DFT results

We ran PBE0 on Ba2LaRuO6 (space group R-3) (remark: not the ground state) and found that its net spin moment is 0.3 Bohr magnetons per atom.